Relaxed structures from a DFT study of these cases:
- interstitial Cl in V2AlC (P63/mmc)
- a neutral Al vacancy in V2AlC (P63/mmc)
- Cl trapped at a vacancy of Al in V2AlC (P63/mmc)
- a neutral C vacancy in V2AlC (P63/mmc)
- Cl trapped at a vacancy of C in V2AlC (P63/mmc)
- a neutral V vacancy in V2AlC (P63/mmc)
- Cl trapped at a vacancy of V in V2AlC (P63/mmc)
- Cl migration by the interstitial mechanism in V2AlC (P63/mmc)

They can include metastable forms, forms that only their symmetry keeps from distorting, and reference structures, such as a clean host or a free molecule. Many lattices were held, and may come from another functional. Learned potentials proposed many of the starting structures, and made any amorphous part.

A supercell (32 Al, 32 C, 1 Cl and 64 V atoms), relaxed in r2SCAN:
129
Lattice="11.5519 0 0 5.776 10.0042 0 0 0 13.1198" pbc="T T T"
C 10.111 7.505 0.009
C 12.992 7.505 0.009
C 11.551 10 0.009
V 11.551 1.667 1.041
V 2.916 1.673 1.102
V 5.777 1.681 1.104
V 8.638 1.673 1.101
V 4.337 4.171 1.117
V 7.216 4.172 1.116
V 10.091 4.19 1.101
V 13.014 4.19 1.102
V 5.777 6.664 1.116
V 8.654 6.664 1.105
V 11.553 6.658 1.149
V 14.452 6.663 1.104
V 7.23 9.145 1.101
V 15.876 9.146 1.101
V 10.099 9.177 1.149
V 13.007 9.177 1.15
Al 1.926 0.557 3.281
Al 9.627 0.556 3.282
Al 4.457 0.887 3.281
Al 7.096 0.888 3.281
Cl 11.552 1.669 3.279
Al 2.887 3.335 3.281
Al 8.667 3.337 3.281
Al 5.777 3.364 3.281
Al 11.553 3.892 3.282
Al 4.357 5.823 3.281
Al 7.197 5.823 3.281
Al 10.002 5.918 3.281
Al 13.105 5.918 3.281
Al 8.682 8.204 3.281
Al 14.425 8.203 3.281
Al 5.779 8.339 3.281
Al 11.553 8.338 3.281
V 4.337 4.172 5.445
V 7.216 4.172 5.446
V 5.777 6.664 5.446
V 11.553 6.658 5.413
V 10.098 9.177 5.413
V 13.006 9.177 5.412
V 2.916 1.673 5.46
V 5.776 1.682 5.458
V 8.638 1.673 5.461
V 11.55 1.667 5.518
V 10.09 4.191 5.461
V 13.014 4.191 5.46
V 8.654 6.664 5.457
V 14.452 6.663 5.458
V 7.23 9.145 5.461
V 15.875 9.146 5.46
C 1.45 2.505 6.576
C 4.338 2.506 6.588
C 7.213 2.506 6.588
C 10.099 2.506 6.578
C 2.895 5.005 6.588
C 5.775 5.002 6.578
C 8.656 5.006 6.588
C 11.552 5.009 6.578
C 4.333 7.495 6.588
C 7.219 7.495 6.588
C 10.111 7.505 6.553
C 12.991 7.505 6.553
C 5.776 9.995 6.578
C 8.669 10.001 6.578
C 11.551 10 6.553
C 14.434 10.001 6.578
V 1.45 0.828 7.704
V 4.337 0.825 7.701
V 7.212 0.825 7.7
V 10.1 0.829 7.705
V 2.886 3.334 7.708
V 5.774 3.337 7.711
V 8.661 3.334 7.709
V 11.55 3.343 7.704
V 4.333 5.834 7.711
V 7.217 5.834 7.711
V 10.109 5.844 7.701
V 12.991 5.845 7.701
V 5.773 8.336 7.708
V 8.672 8.334 7.701
V 11.55 8.336 7.681
V 14.428 8.334 7.7
Al 2.891 1.662 9.841
Al 5.774 1.662 9.841
Al 8.656 1.662 9.841
Al 11.55 1.667 9.841
Al 4.327 4.166 9.841
Al 7.219 4.168 9.841
Al 10.108 4.175 9.841
Al 12.993 4.174 9.841
Al 5.775 6.67 9.841
Al 8.665 6.671 9.841
Al 11.549 6.679 9.841
Al 14.434 6.671 9.841
Al 7.226 9.168 9.841
Al 10.115 9.164 9.841
Al 12.984 9.164 9.841
Al 15.875 9.167 9.841
V 1.45 0.828 11.976
V 4.337 0.825 11.98
V 7.212 0.825 11.981
V 10.099 0.829 11.976
V 2.886 3.334 11.974
V 5.774 3.337 11.97
V 8.661 3.334 11.973
V 11.55 3.343 11.976
V 4.333 5.834 11.97
V 7.217 5.834 11.97
V 10.109 5.844 11.98
V 12.991 5.845 11.98
V 5.774 8.335 11.973
V 8.672 8.334 11.98
V 11.55 8.336 12.001
V 14.428 8.334 11.981
C 1.45 2.505 13.104
C 4.338 2.506 13.094
C 7.213 2.506 13.094
C 10.099 2.506 13.102
C 2.895 5.005 13.094
C 5.776 5.002 13.103
C 8.656 5.005 13.094
C 11.552 5.008 13.104
C 4.333 7.495 13.094
C 7.219 7.495 13.094
C 5.776 9.994 13.102
C 8.669 10.001 13.104
C 14.434 10.001 13.103

A supercell (31 Al, 32 C, 1 Cl and 64 V atoms), relaxed in r2SCAN:
128
Lattice="11.5519 0 0 5.776 10.0042 0 0 0 13.1198" pbc="T T T"
C 4.343 2.506 0.001
C 10.095 2.506 0.001
C 7.219 7.488 0.001
V 2.882 1.663 1.124
V 5.789 1.669 1.121
V 8.651 1.669 1.121
V 11.558 1.664 1.128
V 4.341 4.178 1.121
V 7.22 4.168 1.126
V 10.099 4.179 1.122
V 12.995 4.198 1.119
V 5.772 6.656 1.121
V 8.669 6.655 1.123
V 11.554 6.67 1.126
V 14.438 6.67 1.125
V 7.221 9.177 1.128
V 10.134 9.153 1.119
V 12.996 9.167 1.125
V 15.858 9.155 1.12
Cl 1.446 0.834 2.717
Al 4.405 0.838 3.289
Al 7.221 0.833 3.28
Al 10.038 0.841 3.289
Al 5.789 3.341 3.283
Al 8.652 3.343 3.283
Al 2.929 3.394 3.289
Al 11.509 3.393 3.289
Al 4.333 5.836 3.28
Al 7.222 5.82 3.283
Al 10.11 5.836 3.28
Al 12.995 5.853 3.278
Al 5.748 8.272 3.289
Al 8.694 8.27 3.289
Al 11.567 8.326 3.278
Al 14.425 8.328 3.279
V 5.793 1.672 5.443
V 8.648 1.672 5.442
V 4.345 4.179 5.443
V 7.22 4.168 5.444
V 10.095 4.181 5.442
V 12.994 4.156 5.412
V 5.773 6.653 5.442
V 8.669 6.651 5.441
V 11.55 6.668 5.432
V 14.442 6.667 5.431
V 10.097 9.175 5.412
V 12.995 9.173 5.431
V 15.893 9.175 5.413
V 2.907 1.677 5.468
V 11.534 1.678 5.468
V 7.22 9.149 5.468
C 4.327 2.498 6.562
C 7.219 2.501 6.58
C 10.111 2.498 6.561
C 12.994 2.502 6.565
C 5.776 5 6.58
C 8.662 5 6.58
C 11.552 5.001 6.559
C 14.437 5.001 6.558
C 7.219 7.506 6.561
C 10.108 7.503 6.559
C 12.995 7.502 6.558
C 15.882 7.503 6.558
C 8.664 10.001 6.565
C 11.55 10.002 6.558
C 14.439 10.002 6.558
C 17.325 10.002 6.564
V 1.442 0.832 7.691
V 4.332 0.824 7.694
V 7.218 0.828 7.698
V 10.104 0.825 7.695
V 2.88 3.338 7.694
V 5.77 3.33 7.7
V 8.666 3.331 7.7
V 11.554 3.338 7.695
V 4.327 5.836 7.698
V 7.218 5.838 7.7
V 10.109 5.836 7.699
V 12.994 5.834 7.688
V 5.766 8.337 7.695
V 8.668 8.336 7.695
V 11.55 8.335 7.688
V 14.437 8.335 7.688
Al 2.885 1.665 9.843
Al 5.773 1.659 9.842
Al 8.662 1.66 9.842
Al 11.549 1.665 9.843
Al 4.324 4.169 9.842
Al 7.217 4.166 9.836
Al 10.11 4.169 9.842
Al 12.994 4.165 9.844
Al 5.769 6.67 9.842
Al 8.666 6.67 9.842
Al 11.552 6.669 9.837
Al 14.435 6.67 9.837
Al 7.217 9.168 9.843
Al 10.104 9.169 9.844
Al 12.994 9.165 9.837
Al 15.883 9.17 9.845
V 1.442 0.832 11.985
V 4.33 0.836 12
V 7.219 0.83 11.983
V 10.107 0.836 12
V 2.89 3.33 12.001
V 5.78 3.336 11.98
V 8.655 3.337 11.978
V 11.546 3.33 11.999
V 4.329 5.836 11.983
V 7.218 5.826 11.978
V 10.107 5.835 11.983
V 12.994 5.835 11.984
V 5.778 8.334 12
V 8.658 8.332 12
V 11.552 8.334 11.984
V 14.438 8.335 11.983
C 7.219 2.504 13.108
C 12.995 2.511 13.116
C 2.889 5.004 13.112
C 5.778 4.998 13.108
C 8.66 4.999 13.109
C 11.549 5.004 13.112
C 4.33 7.499 13.113
C 10.109 7.498 13.112
C 12.995 7.502 13.113
C 8.673 9.997 13.116
C 11.555 10.003 13.112
C 14.436 10.003 13.113
C 17.317 9.997 13.117

A supercell (32 Al, 31 C, 1 Cl and 64 V atoms), relaxed in r2SCAN:
128
Lattice="11.5519 0 0 5.776 10.0042 0 0 0 13.1198" pbc="T T T"
Cl -0.001 0 0
C 8.637 0 -0.001
C 11.552 5.01 0.002
C 4.318 7.48 -0.001
C 10.114 7.499 0.002
C 12.989 7.5 0.003
V 2.904 1.677 1.124
V 5.777 1.668 1.13
V 8.65 1.677 1.125
V 4.333 4.17 1.13
V 7.222 4.17 1.131
V 10.106 4.184 1.135
V 13 4.184 1.134
V 5.778 6.652 1.125
V 8.676 6.66 1.135
V 11.551 6.669 1.135
V 14.429 6.659 1.133
V 10.123 9.166 1.134
V 12.981 9.167 1.133
V 11.553 1.806 1.208
V 7.341 9.103 1.207
V 15.765 9.102 1.205
Al 1.46 0.843 3.285
Al 4.334 0.834 3.281
Al 7.22 0.835 3.282
Al 10.096 0.844 3.287
Al 2.889 3.337 3.281
Al 5.778 3.336 3.279
Al 8.666 3.337 3.281
Al 11.553 3.375 3.304
Al 4.333 5.836 3.282
Al 7.223 5.837 3.281
Al 10.108 5.836 3.287
Al 12.997 5.836 3.288
Al 5.779 8.321 3.287
Al 8.699 8.318 3.304
Al 11.552 8.338 3.288
Al 14.407 8.318 3.304
V 2.89 1.669 5.427
V 5.777 1.669 5.426
V 8.665 1.669 5.428
V 11.553 1.669 5.428
V 4.334 4.17 5.426
V 7.221 4.17 5.426
V 10.108 4.171 5.432
V 12.999 4.171 5.433
V 5.777 6.67 5.428
V 8.666 6.669 5.432
V 11.553 6.67 5.434
V 14.441 6.669 5.433
V 7.222 9.171 5.428
V 10.111 9.172 5.433
V 12.995 9.173 5.433
V 15.885 9.171 5.429
C 0 0.001 6.558
C 2.888 0.001 6.558
C 5.776 0.001 6.558
C 8.664 0.001 6.558
C 1.444 2.502 6.558
C 4.333 2.502 6.556
C 7.22 2.502 6.556
C 10.108 2.502 6.558
C 2.888 5.003 6.558
C 5.776 5.002 6.556
C 8.664 5.003 6.559
C 11.552 5.003 6.561
C 4.332 7.504 6.558
C 7.22 7.504 6.558
C 10.109 7.503 6.561
C 12.995 7.503 6.561
V 1.444 0.834 7.687
V 4.333 0.833 7.684
V 7.218 0.833 7.684
V 10.106 0.834 7.688
V 2.887 3.337 7.684
V 5.776 3.335 7.683
V 8.663 3.336 7.685
V 11.551 3.335 7.689
V 4.33 5.835 7.684
V 7.22 5.835 7.685
V 10.107 5.836 7.691
V 12.995 5.836 7.691
V 5.775 8.336 7.688
V 8.663 8.337 7.689
V 11.551 8.336 7.691
V 14.439 8.337 7.689
Al 2.92 1.686 9.812
Al 5.776 1.667 9.828
Al 8.629 1.687 9.812
Al 11.549 1.683 9.83
Al 4.331 4.169 9.828
Al 7.219 4.168 9.829
Al 10.105 4.168 9.835
Al 12.995 4.169 9.835
Al 5.775 6.63 9.813
Al 8.662 6.667 9.835
Al 11.55 6.669 9.838
Al 14.439 6.668 9.835
Al 7.232 9.161 9.83
Al 10.108 9.17 9.835
Al 12.994 9.171 9.835
Al 15.868 9.162 9.831
V 1.562 0.902 11.911
V 9.988 0.901 11.909
V 5.774 8.199 11.909
V 4.346 0.837 11.983
V 7.204 0.838 11.983
V 2.898 3.346 11.983
V 5.776 3.335 11.982
V 8.652 3.344 11.981
V 11.55 3.352 11.991
V 4.328 5.821 11.983
V 7.222 5.821 11.981
V 10.106 5.835 11.985
V 12.995 5.835 11.986
V 8.678 8.327 11.991
V 11.55 8.337 11.986
V 14.424 8.328 11.993
C 2.915 0 13.118
C 5.776 0 13.118
C 1.458 2.525 13.118
C 4.338 2.505 13.114
C 7.214 2.505 13.114
C 10.095 2.524 13.118
C 2.888 5.002 13.118
C 5.776 4.995 13.114
C 8.664 5.002 13.118
C 7.233 7.481 13.118

A supercell (32 Al, 32 C, 1 Cl and 63 V atoms), relaxed in r2SCAN:
128
Lattice="11.5519 0 0 5.776 10.0042 0 0 0 13.1198" pbc="T T T"
C 0.002 0.001 0
C 4.356 2.514 0.058
C 12.971 2.515 0.059
C 8.663 9.975 0.059
V 5.823 1.691 1.083
V 8.664 1.679 1.102
V 11.503 1.692 1.085
V 4.377 4.198 1.084
V 7.235 4.176 1.116
V 10.094 4.178 1.116
V 12.951 4.198 1.086
V 5.786 6.663 1.102
V 8.666 6.652 1.116
V 11.544 6.664 1.104
V 14.44 6.671 1.131
V 7.218 9.115 1.085
V 10.113 9.116 1.086
V 12.998 9.168 1.131
V 15.884 9.17 1.134
Cl 2.886 1.669 2.603
Al 1.041 0.6 3.34
Al 4.732 0.601 3.337
Al 7.323 0.872 3.274
Al 10.004 0.874 3.274
Al 5.78 3.337 3.278
Al 11.549 3.339 3.278
Al 8.665 3.353 3.276
Al 2.889 3.8 3.339
Al 7.237 5.826 3.276
Al 10.094 5.827 3.276
Al 4.418 5.907 3.274
Al 12.912 5.906 3.274
Al 5.76 8.226 3.275
Al 11.571 8.228 3.275
Al 8.668 8.331 3.278
Al 14.44 8.336 3.275
V 2.888 1.669 5.355
V 5.797 1.675 5.446
V 11.531 1.675 5.447
V 4.35 4.184 5.446
V 7.222 4.169 5.436
V 10.106 4.17 5.437
V 12.979 4.184 5.446
V 8.665 6.667 5.437
V 14.44 6.657 5.413
V 7.217 9.148 5.447
V 10.113 9.149 5.446
V 12.985 9.176 5.413
V 15.895 9.177 5.412
V 8.664 1.678 5.452
V 5.786 6.664 5.452
V 11.544 6.665 5.45
C 2.887 0.008 6.534
C 1.451 2.496 6.534
C 4.322 2.495 6.532
C -0.001 -0.001 6.567
C 5.775 -0.001 6.567
C 7.223 2.506 6.58
C 10.103 2.506 6.58
C 2.887 5.001 6.568
C 5.782 5.002 6.58
C 8.663 5.001 6.568
C 11.544 5.002 6.58
C 7.222 7.496 6.58
C 10.104 7.496 6.58
C 12.998 7.504 6.552
C 15.881 7.504 6.551
C 14.439 10 6.551
V 1.453 0.839 7.676
V 4.319 0.839 7.674
V 7.218 0.826 7.695
V 10.106 0.827 7.695
V 2.886 3.32 7.675
V 5.766 3.328 7.695
V 8.662 3.335 7.699
V 11.557 3.328 7.696
V 4.325 5.837 7.695
V 7.22 5.833 7.699
V 10.104 5.833 7.699
V 12.998 5.837 7.695
V 5.769 8.338 7.695
V 8.661 8.344 7.697
V 11.554 8.338 7.695
V 14.439 8.336 7.679
Al 2.885 1.665 9.844
Al 5.755 1.653 9.842
Al 8.663 1.663 9.834
Al 11.57 1.653 9.843
Al 4.309 4.156 9.842
Al 7.217 4.166 9.825
Al 10.106 4.167 9.825
Al 13.014 4.156 9.842
Al 5.772 6.67 9.834
Al 8.662 6.668 9.825
Al 11.551 6.668 9.833
Al 14.438 6.676 9.833
Al 7.217 9.193 9.843
Al 10.107 9.191 9.842
Al 13.001 9.165 9.833
Al 15.875 9.165 9.833
V 5.799 3.348 11.95
V 11.525 3.349 11.949
V 8.664 8.306 11.949
V 7.211 0.824 11.974
V 10.113 0.823 11.974
V 8.663 3.338 11.964
V 4.319 5.832 11.973
V 7.222 5.832 11.964
V 10.103 5.832 11.962
V 13.005 5.832 11.973
V 5.77 8.346 11.974
V 11.554 8.345 11.973
V 14.439 8.335 11.988
V 1.489 0.859 12.062
V 4.283 0.859 12.06
V 2.885 3.279 12.06
C 5.774 0 13.117
C 7.226 2.508 13.086
C 10.099 2.509 13.086
C 2.887 4.999 13.117
C 5.786 5.003 13.086
C 8.664 5.001 13.089
C 11.54 5.004 13.087
C 7.224 7.491 13.087
C 10.104 7.491 13.087
C 12.996 7.503 13.108
C 15.882 7.503 13.11
C 14.439 10.002 13.11

A supercell (32 Al, 32 C, 1 Cl and 63 V atoms), relaxed in r2SCAN:
128
Lattice="11.5519 0 0 5.776 10.0042 0 0 0 13.1198" pbc="T T T"
C 4.365 2.509 0.007
C 12.964 2.509 0.009
C 2.887 4.988 0.01
C 4.333 7.505 0.001
C 12.993 7.505 -0.001
V 5.808 1.691 1.08
V 8.664 1.675 1.112
V 11.52 1.694 1.082
V 4.352 4.15 1.105
V 7.232 4.175 1.128
V 10.098 4.176 1.129
V 12.976 4.152 1.108
V 5.787 6.678 1.121
V 8.665 6.673 1.128
V 11.541 6.677 1.121
V 14.44 6.67 1.126
V 7.256 9.19 1.083
V 10.074 9.194 1.087
V 12.992 9.176 1.128
V 15.888 9.177 1.13
Cl 2.888 0.978 1.96
Al 7.293 0.859 3.282
Al 10.04 0.86 3.283
Al 5.754 3.317 3.27
Al 8.666 3.34 3.281
Al 11.576 3.318 3.27
Al 2.888 3.48 3.297
Al 4.355 5.847 3.278
Al 7.219 5.813 3.282
Al 10.112 5.812 3.282
Al 12.974 5.846 3.279
Al 8.665 8.242 3.325
Al 5.775 8.29 3.273
Al 11.556 8.288 3.272
Al 14.441 8.331 3.277
Al 1.148 0.743 3.422
Al 4.634 0.739 3.42
V 4.338 4.173 5.445
V 7.217 4.16 5.435
V 10.113 4.161 5.434
V 12.99 4.173 5.444
V 5.779 6.668 5.438
V 8.665 6.652 5.447
V 11.55 6.668 5.438
V 14.44 6.664 5.422
V 7.223 9.155 5.449
V 10.104 9.155 5.448
V 12.989 9.176 5.425
V 15.89 9.176 5.424
V 2.888 1.662 5.46
V 5.802 1.679 5.476
V 8.665 1.671 5.459
V 11.527 1.678 5.476
C 1.444 2.501 6.571
C 4.331 2.501 6.572
C 7.228 2.504 6.592
C 10.099 2.504 6.591
C 5.775 5.002 6.568
C 8.663 4.993 6.57
C 11.552 5.001 6.568
C 14.439 5.003 6.566
C 7.22 7.494 6.573
C 10.106 7.494 6.574
C 12.998 7.503 6.554
C 15.881 7.502 6.554
C 5.775 10 6.577
C 8.663 9.996 6.575
C 11.551 10 6.577
C 14.439 9.998 6.563
V 1.443 0.83 7.702
V 4.33 0.83 7.701
V 7.222 0.823 7.706
V 10.102 0.823 7.706
V 2.886 3.337 7.7
V 5.771 3.338 7.706
V 8.662 3.336 7.703
V 11.554 3.337 7.706
V 4.327 5.837 7.695
V 7.213 5.829 7.693
V 10.111 5.828 7.694
V 12.997 5.837 7.695
V 5.768 8.329 7.696
V 8.662 8.331 7.701
V 11.556 8.329 7.696
V 14.438 8.331 7.687
Al 2.885 1.679 9.833
Al 5.78 1.667 9.837
Al 8.661 1.666 9.841
Al 11.544 1.667 9.838
Al 4.319 4.168 9.848
Al 7.22 4.173 9.834
Al 10.104 4.172 9.834
Al 13.005 4.167 9.848
Al 8.661 6.634 9.818
Al 5.773 6.665 9.841
Al 11.55 6.664 9.841
Al 14.438 6.669 9.841
Al 7.206 9.166 9.834
Al 10.117 9.166 9.834
Al 12.999 9.161 9.84
Al 15.877 9.161 9.84
V 8.664 8.261 11.924
V 7.218 0.826 11.974
V 10.107 0.826 11.975
V 1.451 0.869 11.98
V 4.322 0.867 11.978
V 2.887 3.291 12.035
V 8.662 3.343 11.975
V 5.801 3.355 11.956
V 11.524 3.355 11.958
V 4.325 5.829 11.991
V 7.219 5.832 11.983
V 10.106 5.831 11.982
V 13 5.83 11.991
V 5.773 8.341 11.985
V 11.55 8.341 11.986
V 14.439 8.331 11.992
C 8.663 9.913 12.897
C 0.008 0.011 13.111
C 5.768 0.01 13.11
C 7.227 2.507 13.096
C 10.1 2.508 13.097
C 5.783 5.004 13.114
C 8.664 5.004 13.11
C 11.544 5.005 13.114
C 7.221 7.498 13.106
C 10.105 7.498 13.107
C 14.439 10.002 13.113

A supercell (32 Al, 32 C, 1 Cl and 63 V atoms), relaxed in r2SCAN:
128
Lattice="11.5519 0 0 5.776 10.0042 0 0 0 13.1198" pbc="T T T"
C 5.766 0.001 0.009
C 11.55 -0.001 0
C 2.883 4.993 0.009
C 11.546 5.005 0.002
C 10.107 7.498 0.002
C 12.991 7.501 0.006
C 15.88 7.502 0.003
C 14.436 10.002 0.003
Al 2.917 1.684 1.15
V 5.778 1.686 1.106
V 8.651 1.675 1.116
V 11.521 1.692 1.081
V 12.992 4.133 1.142
V 4.349 4.162 1.106
V 7.223 4.171 1.119
V 10.091 4.183 1.121
V 8.668 6.648 1.121
V 5.776 6.656 1.116
V 11.545 6.666 1.128
V 14.439 6.665 1.132
V 7.226 9.133 1.081
V 10.075 9.185 1.142
V 12.992 9.173 1.132
V 15.889 9.174 1.146
Al 4.466 0.806 3.311
Al 7.241 0.841 3.28
Al 10.049 0.846 3.271
Al 5.785 3.341 3.273
Al 8.651 3.345 3.278
Al 11.503 3.391 3.271
Al 2.931 3.465 3.311
Al 7.222 5.82 3.278
Al 10.107 5.835 3.28
Al 4.349 5.851 3.28
Al 12.983 5.862 3.281
Al 5.756 8.28 3.271
Al 8.688 8.267 3.271
Al 11.568 8.313 3.281
Al 14.428 8.331 3.28
Cl 1.476 0.853 3.842
V 2.887 1.667 5.446
V 5.798 1.673 5.448
V 8.655 1.671 5.441
V 11.564 1.668 5.432
V 4.347 4.185 5.447
V 7.218 4.168 5.433
V 10.102 4.179 5.438
V 12.991 4.202 5.448
V 5.774 6.66 5.441
V 8.67 6.66 5.438
V 11.554 6.671 5.436
V 14.438 6.669 5.432
V 7.226 9.181 5.432
V 10.134 9.151 5.448
V 12.994 9.17 5.432
V 15.859 9.157 5.436
C 5.781 0 6.572
C 8.661 -0.001 6.564
C 4.344 2.509 6.561
C 7.223 2.506 6.577
C 10.099 2.508 6.56
C 12.998 2.514 6.569
C 2.89 5.007 6.572
C 5.782 5.003 6.577
C 8.662 5.001 6.569
C 11.549 5.006 6.572
C 7.221 7.493 6.56
C 10.109 7.499 6.572
C 12.997 7.504 6.565
C 15.881 7.502 6.564
C 8.676 10.001 6.569
C 17.32 10 6.56
V 1.443 0.834 7.697
V 4.333 0.839 7.685
V 7.222 0.83 7.699
V 10.109 0.837 7.678
V 2.893 3.333 7.684
V 5.784 3.34 7.706
V 8.659 3.338 7.7
V 11.547 3.333 7.684
V 4.33 5.84 7.699
V 7.22 5.83 7.7
V 10.107 5.836 7.696
V 12.995 5.839 7.697
V 5.779 8.337 7.678
V 8.659 8.335 7.684
V 11.554 8.335 7.697
V 14.438 8.336 7.694
Al 2.886 1.667 9.837
Al 5.773 1.659 9.842
Al 8.66 1.661 9.838
Al 11.546 1.666 9.837
Al 4.322 4.171 9.842
Al 7.225 4.172 9.838
Al 10.105 4.175 9.834
Al 12.995 4.167 9.839
Al 5.769 6.67 9.838
Al 8.667 6.665 9.834
Al 11.552 6.67 9.846
Al 14.434 6.672 9.845
Al 7.215 9.167 9.837
Al 10.105 9.171 9.839
Al 12.995 9.165 9.845
Al 15.88 9.169 9.835
V 1.447 0.836 11.988
V 4.316 0.83 11.994
V 7.212 0.827 11.986
V 10.104 0.822 11.985
V 2.876 3.324 11.994
V 5.786 3.341 11.966
V 8.663 3.335 11.977
V 11.538 3.348 11.97
V 4.321 5.832 11.986
V 7.219 5.836 11.977
V 10.107 5.835 11.98
V 12.996 5.828 11.997
V 5.764 8.34 11.985
V 8.668 8.319 11.969
V 11.544 8.341 11.997
V 14.433 8.333 11.995
C 4.363 2.519 13.094
C 7.223 2.505 13.098
C 10.102 2.504 13.108
C 12.961 2.504 13.104
C 5.78 5.004 13.098
C 8.66 5.001 13.099
C 7.22 7.498 13.108
C 8.649 9.973 13.104
